First-principles data

Compound; Space group; System; Functional; Result
ordered Hf₀.₅Ti₀.₅Si₂; Amm2, no. 38; -3.6% biaxial strain in the (010) plane; DFT (PBE); "maximum first-shell Hf–neighbour separation r_max 2.978 Å; strain perpendicular to the (010) plane 2.810 %"
AlB₃N₄; Pmm2, no. 25; at 1.5 GPa; MACE-MPA-0+D3(BJ) (machine-learned potential); volume 9.8 Å^3/atom